Calculated properties

According to r2SCAN+rVV10, the band of the Si-O stretch of OH bonded to Si (mixed with the motion of the slab's own bonds; one mode per cell) at the reacting site before the step O-HfCl3* + H2Se → O-HfCl2(SeH)* + HCl (earlier: HfCl4 binds at O-H and loses Cl as HCl) on low-cristobalite SiO2(101) (single-silanol coverage: 4.9 nm⁻²) (cell covering 1.6 square nanometres) (remark: not checked against measurements) has an infrared intensity (per cell, field normal to the surface) of 10 km/mol.